DFT results

OFR2 gives the (001) surface of Ba2MoO4 (I4/mmm) (13.5 Å film) a density of electronic states g(E) within roughly 0.2 eV on either side of the Fermi level of 0.494 states/eV per atom. PBEsol gives the (10-10) face of trigonal La3In2Ga (P-3m1) (slab thickness = 4.7 Å) a density of electronic states g(E) within roughly 0.2 eV on either side of the Fermi level of 1.135 states/eV per atom.